## Ta3Ga (Pm-3n)
r²SCAN results
heat of formation: -0.13 eV atom⁻¹